First-principles data

Calculations on VFeZn12 (Cmmm) with PBE yield a lattice parameter along the a axis of 6.695 Å, a cell length b of 8.135 Å and a length of lattice vector c of 8.007 Å.